DFT results

[PET-OMAD-S (machine-learned potential)] Sn2Ge5S7 (R-3m): ΔEf = -0.32 eV per atom
[DFT-HSE06] VW intermetallic (Cmmm): ΔEf = -0.08 eV per atom
[AM05] SrPdSb3 (I4mm): ΔEf = -0.52 eV per atom
[MACE-MPA-0 (machine-learned potential)] V₃NbMn₄ intermetallic (Pmmm): ΔEf = -0.24 eV per atom